First-principles data

formula; symmetry; system; method; remark; result; experiment
Ga7AlN5P3; Pm; V_Ga× (site 1 of 7), 32-site supercell; HSE; doubtful: the moment doesn't fit the electron count, so bands are partly filled on this k-mesh; "calculated HOMO-LUMO energy gap ΔEHL 0.000 eV; net spin magnetisation per cell 0.750 Bohr magnetons; maximum atom-resolved spin moment 0.404 Bohr magnetons"; -
Y2Sc4AsS5; P1; -; r²SCAN; -; mean atomic volume 19.4 Å³/atom; -
(110) ordered Hf1.5Ti0.5Pd surface; P4mm; 9.1 Å thick; r2SCAN+SOC; -; N(E) within ~0.2 eV of EF 0.837 states/eV per atom; -
ScPd4ZnIn2; Immm; -; r²SCAN; -; E_form -0.69 eV atom⁻¹; -
(100) anti-K2NiF4-type K4OBr2 surface; -; 12.8 Å thick; HSE; -; ionization potential 3.36 eV; -
Sc6As2Se3S; C2; -; r2SCAN+rVV10; -; N(E) within ~0.4 eV of EF 0.455 states/eV per atom; -
Mg3MoN4; Pmn21; Ga substituting for Mg (site 1 of 2), 1 in 12; r²SCAN; -; "a 6.700 Å; unit cell dimension b 5.800 Å; c lattice constant 5.235 Å; average nearest-neighbor distance at the 4-coordinate dopant site 1.993 Å; ΔV/V (per-atom volumes) -0.301 %"; -
RuPt; P-6m2; (11-20) surface, 4.1 Å film; LDA; doubtful: it includes the strain energy of another functional's geometry; γ_surf 2.85 J/m^2; -
GaS; C2/m; nanosheet, 2 layers thick; LDA; -; ionization potential 6.02 eV; GaS (P63/mmc): ionisation energy = 6.5 eV
(010) InGa3PSb3 surface; P1; 8.5 Å thick; HSE; -; ionization potential 5.08 eV; -
(110) CoPt2Cu surface; P4/mmm; 5.7 Å thick; HLE17; -; work function Φ 5.54 eV; -
monoclinic Sr2SiO4; -; Pd_Si, 1-in-4 replacement; HSE; -; "calculated widest DOS gap near the Fermi level EF 2.325 eV; calculated HOMO-LUMO energy gap ΔEHL 2.325 eV"; -
(001) YScN2 surface; I41/amd; 13.9 Å thick; rev-vdW-DF2; -; ionization potential 3.54 eV; -
Ti2In5; P4/mbm; vanadium-for-In substitution (site 2 of 2), 1-in-20 replacement; HSE; -; "N(E) within ~0.4 eV of EF 0.324 states/eV per atom; spin polarization near the Fermi level -5.22 %; net spin magnetisation per cell 2.72 Bohr magnetons; maximum atom-resolved spin moment 2.711 Bohr magnetons"; -
In6HgTe4; P-1; -; GGA-PBEsol; -; B0 36 GPa; -
Na2MgH4S2O8; P-1; -; MN12-SX; -; "calculated widest DOS gap near the Fermi level EF 5.967 eV; calculated HOMO-LUMO energy gap ΔEHL 5.967 eV"; -
CoFe; P-6m2; V_Fe×, Co-rich environment, 36 atoms per supercell; SevenNet-0 (machine-learned potential); -; formation enthalpy 1.32 eV; -
YPd6Cu6; C2/m; Pd_Cu× (site 2 of 2), 26-atom host supercell, chemical potentials taken from the elemental phases; HSE; doubtful: it includes the strain energy of another functional's geometry; formation enthalpy 0.07 eV; -
BiRu3O6; R3; -; r²SCAN; -; N(E) within ~0.4 eV of EF 0.635 states/eV per atom; -
Sc3Rh2PdGa3; P-62m; -; vdW-DF2; doubtful; N(E) within ~0.2 eV of EF 0.678 states/eV per atom; -
Hf8ZrTi3N4; C2/m; -; GGA-PBEsol; -; "N(E) within ~0.4 eV of EF 0.624 states/eV per atom; mixing energy relative to Hf2TiN and Hf2ZrN in the Immm structure 14.42 meV per atom"; -
(11-20) NaDySe2 surface; R-3m; 4.1 Å thick; GGA-PBEsol; -; ionization potential 4.89 eV; -
Ba3In2P4; C2/c; Ga_In, 1-in-8 replacement; HSE; -; ΔE_sub -0.11 eV; -
CaF2-type NiSi2; -; Ag_Si, 1-in-16 replacement; r²SCAN; -; ΔE_sub 0.72 eV; -